Q: What does r2SCAN+rVV10 give for one H2 molecule in amorphous SiOₓ with x = 1.5 (modelled as Si44O66) (at one cell's lowest site, centred 2.94 Å from the nearest atom of the undisturbed glass, closest contact H to O 2.70 Å) (remark: not checked against measurements; the glass is a bond-switching model)?
A: The solution energy (relative to the free gas, negative if bound) is -0.15 eV and the ZPE correction to E$_{sol}$ is 0.06 eV.

Q: What does DFT-r2SCAN give for the bound F–vacancy pair, with the vacancy on the Si site, in orthorhombic TiSi$_2$ (Cmcm, No. 63) (lowest-energy Si site, F coordinated by 3 Ti and 3 Si, vacancy formation energy included, F referenced to F$_2$ gas and Si to the pure element) (remark: not checked against measurements)?
A: The solution energy E$_{sol}$ excluding zero-point energy is -1.34 eV and the zero-point-corrected energy of solution ΔE$_{sol}$ is -1.31 eV.

Q: What does DFT-r2SCAN give for the bound O–vacancy pair, with the vacancy on the Si site, in orthorhombic IrSi (Pnma, No. 62) (O with 2 Si and 1 Ir neighbors, including Si vacancy formation, chemical potentials from gaseous O$_2$ for O and the pure element for Si) (remark: not checked against measurements)?
A: The solution energy E$_{sol}$ excluding zero-point energy is 2.39 eV and the zero-point-corrected energy of solution ΔE$_{sol}$ is 2.41 eV.

Task: estimate the PBEsol on r2SCAN geometries result for one Sb interstitial in FSG (SiOF) with 7% F (+1 charge state, Fermi level at the middle of the gap, averaged over supercells using the most stable site in each) (remark: not checked against measurements; the glass is a bond-switching model).
Answer: insertion energy relative to bulk Sb 3.41 eV and E$_{sol}$ vs. isolated Sb atom 0.31 eV

Task: estimate the HSE06 on r2SCAN geometries result for an extra Na atom in amorphous WO3 (charge +1, Fermi level at mid-gap, mean over cells' lowest sites) (remark: not checked against measurements; a learned potential made the glass).
Answer: E$_{sol}$ vs. isolated Na atom -5.75 eV

Task: estimate the r2SCAN on r2SCAN+rVV10 geometries result for one He atom in amorphous SiO2 (at one cell's lowest site, centred 3.23 Å from the nearest atom of the undisturbed glass, closest contact He to O 3.23 Å) (remark: not checked against measurements; a learned potential made the glass).
Answer: solution energy (relative to the free gas, negative if bound) 0.00 eV

Task: estimate the PBEsol on r2SCAN geometries result for an added Ru atom in a-Ti$_{42}$C$_{17}$N$_{41}$ (relaxation started from the biggest holes in the network, averaged over sites) (remark: not checked against measurements; a learned potential made the glass).
Answer: insertion energy relative to bulk Ru 0.47 eV

Q: What does r2SCAN on r2SCAN+rVV10 geometries give for one H2O molecule in non-crystalline Al$_2$SiO$_5$ (lowest-energy site in one cell, centered 2.22 Å from the nearest atom of the pristine glass, shortest contact H–O 1.71 Å) (remark: not checked against measurements; a learned potential made the glass; for the intact gas, which may also react with the glass)?
A: The solution energy (relative to the free gas, negative if bound) is -1.00 eV.

Q: What does PBEsol on rescaled r2SCAN geometries give for the bound N–vacancy pair, with the vacancy on the Rh site, in cubic RhAl (Pm$\bar{3}$m, No. 221) (N coordinated by 4 Al and 1 Rh, vacancy formation energy included, N from NH$_3$ releasing H$_2$, removed Rh referenced to elemental Rh) (remark: not checked against measurements)?
A: The solution energy E$_{sol}$ excluding zero-point energy is 3.52 eV and the solution energy E$_{sol}$ with r²SCAN ZPE is 3.11 eV.

Task: estimate the DD-PBE0 on r2SCAN geometries result for an interstitial Cu impurity in hydrogenated silicon nitride dielectric (amorphous SiN:H, [H] = 20 at.%) (-1 charge state, Fermi level at the middle of the gap, averaged over supercells using the most stable site in each) (remark: not checked against measurements; the glass is a bond-switching model; the guest binds to a flaw of the glass in some cells).
Answer: E$_{sol}$ vs. isolated Cu atom -1.24 eV

Q: What does DFT-r2SCAN give for an extra La atom in OSG (SiCOH) in which one quarter of the bridges are CH$_2$ (+3 charge state, Fermi level at the middle of the gap, averaged over supercells using the most stable site in each) (remark: not checked against measurements; the glass is a bond-switching model)?
A: The insertion energy relative to bulk La is 2.03 eV and the E$_{sol}$ vs. isolated La atom is -1.90 eV.

Task: estimate the r2SCAN+rVV10 on r2SCAN geometries result for an added Sc atom in a-SiO$_2$ (+3 charge state, Fermi level at the middle of the gap, averaged over supercells using the most stable site in each) (remark: not checked against measurements; a learned potential made the glass).
Answer: insertion energy relative to bulk Sc 1.33 eV and E$_{sol}$ vs. isolated Sc atom -2.87 eV

Task: estimate the PBEsol on rescaled r2SCAN geometries result for the bound Cl–vacancy pair, with the vacancy on the Al site, in cubic Ni$_3$Al (Pm$\bar{3}$m, No. 221) (Cl coordination: 12 Ni, incl. E$_f$(V_Al) vs. elemental Al, Cl source: HCl, H$_2$ released) (remark: not checked against measurements; run without spin, though r2SCAN would give the crystal moments).
Answer: solution energy E$_{sol}$ excluding zero-point energy 4.79 eV and solution energy E$_{sol}$ with r²SCAN ZPE 4.77 eV

Q: What does DFT-r2SCAN give for an extra La atom in organosilicate glass (SiCOH) with one methyl group to each Si (charge 0, mean over cells' lowest sites) (remark: not checked against measurements; the glass is a bond-switching model)?
A: The insertion energy relative to bulk La is 1.10 eV and the E$_{sol}$ vs. isolated La atom is -2.83 eV.

Q: What does HSE06 on r2SCAN geometries give for an extra Ru atom in PSG with P:Si = 1:8 (+2 charge state, Fermi level at the middle of the gap, averaged over supercells using the most stable site in each) (remark: not checked against measurements; the glass is a bond-switching model)?
A: The E$_{sol}$ vs. isolated Ru atom is -0.85 eV.

Q: What does r2SCAN+rVV10 give for one Ar atom in non-crystalline Al$_3$O$_3$N (lowest-energy site in one cell, centered 2.48 Å from the nearest atom of the pristine glass, shortest contact Ar–O 2.71 Å) (remark: not checked against measurements; a learned potential made the glass)?
A: The solution energy (relative to the free gas, negative if bound) is 0.97 eV and the ZPE correction to E$_{sol}$ is 0.03 eV.

Q: What does r2SCAN+rVV10 give for one H2 molecule in borophosphosilicate glass with three B and two P to 14 Si (modelled as Si28B6P4O75) (at one cell's lowest site, centred 3.09 Å from the nearest atom of the undisturbed glass, closest contact H to O 2.74 Å) (remark: not checked against measurements; the glass is a bond-switching model)?
A: The solution energy (relative to the free gas, negative if bound) is -0.13 eV and the ZPE correction to E$_{sol}$ is 0.06 eV.

Task: estimate the DFT-r2SCAN result for a Co atom occupying a C lattice site (CoC) in hexagonal Ta$_2$AlC (P6$_3$/mmc, No. 194) (remark: not checked against measurements).
Answer: defect formation energy of dissolved Co, carbon chemical potential from diamond, Co from its bulk 5.07 eV

Q: What does HSE06 on r2SCAN geometries give for a-SiO$_2$ with one OH per six Si and one extra In atom (+1 charge state, Fermi level at the middle of the gap, averaged over supercells using the most stable site in each) (remark: not checked against measurements; the glass is a bond-switching model)?
A: The E$_{sol}$ vs. isolated In atom is -2.38 eV.

Task: estimate the RPBE on rescaled r2SCAN geometries result for interstitial C (C$_{\mathrm{i}}$) in hexagonal Ru (P6$_3$/mmc, No. 194) (C in its ground-state site, adjacent to 6 Ru, carbon reference state: diamond) (remark: the same calculation in r2SCAN missed its lab check on heats of solution).
Answer: solution energy E$_{sol}$ excluding zero-point energy 1.44 eV

Task: estimate the r2SCAN on r2SCAN+rVV10 geometries result for one HF molecule in amorphous organosilicate dielectric (SiCOH) averaging 0.67 methyl groups per silicon atom (simulated as Si$_{27}$C$_{18}$O$_{45}$H$_{54}$) (lowest-energy site in one cell, centered 1.47 Å from the nearest atom of the pristine glass, shortest contact H–O 1.62 Å) (remark: not checked against measurements; the glass is a bond-switching model).
Answer: solution energy (relative to the free gas, negative if bound) -0.47 eV

Q: What does PBE0-D3(BJ) on r2SCAN+rVV10 geometries give for one Xe atom in low-k organosilicate glass (SiCOH) with a 1:1 CH3:Si ratio (Si$_{22}$C$_{22}$O$_{33}$H$_{66}$ supercell) (lowest-energy site in one cell, centered 1.97 Å from the nearest atom of the pristine glass, shortest contact Xe–H 3.03 Å) (remark: not checked against measurements; the glass is a bond-switching model)?
A: The solution energy (relative to the free gas, negative if bound) is -0.24 eV.

Task: estimate the DFT-r2SCAN result for Ag on Al's site in NiAl (Pm-3m) (rich limits set by the pure elements or spontaneous vacancies, ignoring other compounds) (remark: not checked against measurements).
Answer: heat of solution of bulk silver at the Ni-rich limit 0.61 eV and heat of solution of bulk silver at the Al-rich limit 1.67 eV

Task: estimate the r2SCAN+rVV10 on r2SCAN geometries result for an added Cu atom in a-ZrSiO$_4$ (+2 charge state, Fermi level at the middle of the gap, averaged over supercells using the most stable site in each) (remark: not checked against measurements; a learned potential made the glass).
Answer: insertion energy relative to bulk Cu 0.90 eV and E$_{sol}$ vs. isolated Cu atom -3.23 eV

Task: estimate the RPBE on r2SCAN geometries result for an extra Mo atom in amorphous Zr41Si11N48 (relaxed from the largest voids, mean over sites) (remark: not checked against measurements; a learned potential made the glass; the glass settled further at some sites).
Answer: insertion energy relative to bulk Mo 1.27 eV

Task: estimate the r2SCAN+rVV10 on r2SCAN geometries result for an added Cd atom in a-Al$_2$O$_3$ (+2 charge state, Fermi level at the middle of the gap, averaged over supercells using the most stable site in each) (remark: not checked against measurements; a learned potential made the glass).
Answer: insertion energy relative to bulk Cd 1.05 eV and E$_{sol}$ vs. isolated Cd atom -0.28 eV

Task: estimate the RPBE on r2SCAN geometries result for interstitial Mo (Mo$_{\mathrm{i}}$) in tetragonal Ti$_2$N (P4$_2$/mnm, No. 136) (remark: not checked against measurements; a lower, disordered structure isn't counted).
Answer: E$_{sol}$(Mo) vs. bulk Mo 5.85 eV

Task: estimate the DFT-r2SCAN result for an Au atom occupying a Ru lattice site (AuRu) in cubic RuAl (Pm$\bar{3}$m, No. 221) (element-rich limits at μ$_i$ = μ$_i$(pure element) or where a vacancy formation energy reaches zero, other compounds neglected) (remark: not checked against measurements).
Answer: heat of solution of bulk gold at the Ru-rich limit -0.23 eV and heat of solution of bulk gold at the Al-rich limit -1.65 eV

Task: estimate the r2SCAN+rVV10 on r2SCAN geometries result for one Pb interstitial in FSG (SiOF) with 7% F (+2 charge state, Fermi level at the middle of the gap, averaged over supercells using the most stable site in each) (remark: not checked against measurements; the glass is a bond-switching model).
Answer: insertion energy relative to bulk Pb 2.18 eV and E$_{sol}$ vs. isolated Pb atom -0.92 eV

Task: estimate the DFT-r2SCAN result for a Na atom occupying a Si lattice site (NaSi) in tetragonal WSi$_2$ (I4/mmm, No. 139) (remark: not checked against measurements; may not be converged with the cell's size).
Answer: solution energy of Na relative to bulk Na and bulk Si 3.31 eV

Q: What does PBE0-D3(BJ) on r2SCAN+rVV10 geometries give for one H2 molecule in amorphous Si2N2O (at one cell's lowest site, centred 2.44 Å from the nearest atom of the undisturbed glass, closest contact H to O 2.21 Å) (remark: not checked against measurements; a learned potential made the glass)?
A: The solution energy (relative to the free gas, negative if bound) is -0.04 eV.

Task: estimate the RPBE on r2SCAN geometries result for an added Ir atom in a-W$_2$C (relaxation started from the biggest holes in the network, averaged over sites) (remark: not checked against measurements; a learned potential made the glass; the glass settled further at some sites).
Answer: insertion energy relative to bulk Ir 0.52 eV